DFT results

Calculations on RbTlO2 (R3m) with PET-OMAD-S (machine-learned potential) yield a C44 of 17.25 GPa, a Poisson's ratio νH in the Hill approximation of 0.348, a polycrystalline longitudinal elastic wave velocity vl of 3.710 km/s, a shear sound speed (polycrystalline) of 1.791 km/s and a ΘD (elastic) of 234.3 K.
With HSE06, we obtain for orthorhombic ZnSiN2 a calculated Eg of 4.89 eV.
With r²SCAN+D3(BJ), we obtain for Hf2ZrS4Te2 (No. 156) a lowest zone-centre optic mode frequency (negative when imaginary) of 18.05 1/cm.
Calculations on SrMnCuP2 (No. 119) with PET-OMat-S (machine-learned potential) (remark: not the ground state) yield an incompressibility of 61 GPa.
With rVV10, we obtain for Zr3TaSi4Te4 (No. 107) an average volume per atom of 22.9 Å^3/atom.
Calculations on Cd4Zn3S5Te2 (No. 160) (at 1.5 gigapascals) with PBEsol yield an average volume per atom of 24.0 Å^3/atom.
With PBEsol, we obtain for Zr2PtPd (No. 38) a Poisson's ratio νH in the Hill approximation of 0.369, a polycrystalline longitudinal elastic wave velocity vl of 4.618 km/s, a shear sound speed (polycrystalline) of 2.106 km/s and a ΘD (elastic) of 266.7 K.
With vdW-DF2, we obtain for Y2Si3 (Fdd2) a density of states N(E) averaged over approximately EF ± 0.2 eV of 0.415 states/eV per atom.